Calculated properties

Cd<sub>3</sub>ZnTe<sub>4</sub> (P-43m, No. 215)
functional: HSE06+D3(BJ)
theoretical max. energy gap near E<sub>F</sub>: 1.568 eV
theoretical E<sub>gap</sub> (HOMO-LUMO): 1.568 eV

BaSrRu<sub>2</sub>O<sub>6</sub> (Amm2, No. 38), nitrogen dopant on an oxygen site (N<sub>O</sub>) (site 2 of 4), site fraction 1/18
functional: hybrid DFT (HSE06)
largest atomic spin magnetic moment: 1.149 μB

BaPCl (Cc, No. 9)
functional: HSE06@PBE
theoretical direct band gap: 1.641 eV

AuCu3-type YSn<sub>3</sub>, (111) surface, 13.4 Å thick film
functional: DFT-LDA
surface energy σ: 0.6 J m-2